GaAlB2N4 in Amm2, -2.25% biaxial strain in the (001) plane
functional: DFT-r2SCAN
strain energy: 14.14 meV per atom
⟨σ∥⟩ (tension positive): -12.22 GPa

AgTaCl6 in #148, -0.75% biaxial strain parallel to (0001)
functional: DFT-PBEsol
remark: without LO-TO splitting
highest phonon wavenumber at q = 0 (without LO–TO splitting): 373 cm^-1